First-principles data

compound, space group, method, result
Ca2SeTe, R-3m, PBE, formation energy -1.8 eV/atom
Mg2Cd2SSeTe2, Pmm2, PBEsol, density 4.533 g/cm³; mean distance to the nearest neighbour 2.600 Å; lattice constant a 4.389 Å; lattice constant b 8.767 Å; lattice constant c 6.090 Å; mean distance from Cd to its 4 nearest neighbours 2.700 Å